Calculated properties

We ran SCAN on TiZrSn2S8 in C2/m, no. 12 (remark: doubtful: it includes the strain energy of another functional's geometry) and found that its energy of mixing ΔE_mix (reference states: TiSn3S8 and TiZr3S8, both in space group R-3m) is 29.78 meV/atom.
In the lab, WSe2 (P63/mmc) shows a band gap of 1.2 eV (indirect). When 2H-WSe2 in P63/mmc, no. 194 is calculated with r2SCAN, the theoretical largest spacing between adjacent energy levels near the Fermi level is 0.984 eV and the theoretical E_LUMO − E_HOMO is 0.984 eV.
When a 2D form of MoSSe in Cm, no. 8 (2-layer-thick film) is calculated with r²SCAN+rVV10, the cleaving energy is 0.36 J/m^2.
We ran LDA on the (010) surface plane of YNiC2 in Amm2, no. 38 (4.5 Å thick film) (remark: doubtful: it includes the strain energy of another functional's geometry) and found that its surface energy per unit area is 2.50 J/m^2.
We ran SevenNet-l3i5 (machine-learned potential) on antimony replacing mercury (Sb_Hg) (next to 4 Te) in Cd2Hg2SeTe3 in R3m, no. 160 (substitution level 1/8) and found that its energy of substitution is 0.76 eV.
We ran r2SCAN on the neutral hydrogen interstitial (H_i) in ZrMoN2 in P-6m2, no. 187 (32-atom simulation cell) and found that its maximum displacement of a host atom from its unrelaxed position is 0.082 Å.
When a sheet of Ti4S4TeSe3 is calculated with LDA (remark: doubtful: the cell and its end members may not have kept one structure), the E_mix (reference: TiSSe and TiSTe sheets of the same type) is -2.990 meV/atom.
We ran PET-OMAD-S (machine-learned potential) on vanadium replacing tantalum in TiWTaC3 in I4mm, no. 107 (substitution level 1/5) and found that its energy of substitution is 0.45 eV.
When the (11-20) surface of In2NP in P3m1 (9.7 Å film) is calculated with SCAN, the conduction band minimum below the vacuum level is 4.83 eV.
We ran PET-OMat-S (machine-learned potential) on a neutral tellurium-site vacancy (V_Te) in SnSb2S2Te2 in R-3m, no. 166 (28-atom cell, chemical potentials of the pure elements) and found that its energy of formation is -0.14 eV.
When the (001) surface plane of HfO2 in Pbca, no. 61 (5.0 Å thick film) is calculated with PBEsol, the surface energy per unit area is 1.71 J/m^2.
We ran r2SCAN on boron replacing carbon (B_C) (site 2 of 2) in Zr5Al2C3 in C2/m, no. 12 (substitution level 1/9) (remark: doubtful: it includes the strain energy of another functional's geometry) and found that its energy of substitution is 1.35 eV.